Computed values

HISS run on paolovite (SnPd₂) finished: average DOS within approximately ±0.4 eV of the Fermi level = 0.259 states/eV per atom
rev-vdW-DF2 run on monoclinic AlCu₄WTi₂ (P2₁/m, no. 11) finished: average DOS within approximately ±0.4 eV of the Fermi level = 0.678 states/eV per atom